Calculated properties

We ran HSEsol on Ca6Pd2Ge (P31m) and found that its N(E) within ~0.4 eV of EF is 0.464 states/eV per atom. When a neutral vacant Ga site (next to 8 Ga, 2 Hf and 2 Sc) in ScHfGa6 (P4/mmm) (32-atom cell) is calculated with r²SCAN+SOC (remark: doubtful), the N(E) within ~0.4 eV of EF is 0.303 states/eV per atom. When Zr3RuLi2 (P4/mmm) is calculated with HSE06, the N(E) within ~0.4 eV of EF is 0.760 states/eV per atom. When AgCu4Sn (F-43m) is calculated with LDA, the N(E) within ~0.4 eV of EF is 0.369 states/eV per atom. When Co6Ni7Cu (P3m1) is calculated with v2-sregTM, the N(E) within ~0.4 eV of EF is 1.004 states/eV per atom, the spin polarization near the Fermi level is -67.47 % and the highest spin moment of any atom is 1.808 μ_B. When Al substituting for Pt in Ta3Pt (Pm-3n) (1 in 8) is calculated with r2SCAN, the N(E) within ~0.4 eV of EF is 0.794 states/eV per atom. We ran LDA+U on a Na atom occupying a Cu lattice site in güggenite (MgCu2O3) (25% Na) and found that its N(E) within ~0.4 eV of EF is 0.301 states/eV per atom. We ran PBEsol on TiPdGe (P-62m) and found that its N(E) within ~0.4 eV of EF is 0.639 states/eV per atom. We ran AM05 on LuAg5 (C2/m) and found that its N(E) within ~0.4 eV of EF is 0.405 states/eV per atom. We ran HSE06 on MnFeZnAl (Pmmm) and found that its N(E) within ~0.4 eV of EF is 0.283 states/eV per atom, its spin polarization near the Fermi level is -22.39 %, its VRH shear modulus G is 60.06 GPa, its E_VRH is 149.3 GPa, its highest spin moment of any atom is 4.041 μ_B and its VRH Poisson's ratio is 0.243. We ran HSE06 on a Pt atom occupying a Ni lattice site (next to 6 Cu and 6 Ni) in NiCu3Al2 (P3m1) (25% Pt) and found that its N(E) within ~0.4 eV of EF is 0.267 states/eV per atom, its spin polarization near the Fermi level is -4.31 % and its net spin magnetisation per cell is 1.093 μ_B. We ran r2SCAN on Ni substituting for Cr in PdCr2Te4 (I41/amd) (1 in 8) and found that its N(E) within ~0.4 eV of EF is 0.452 states/eV per atom, its spin polarization near the Fermi level is -2.92 %, its net spin magnetisation per cell is 19.73 μ_B and its highest spin moment of any atom is 3.300 μ_B.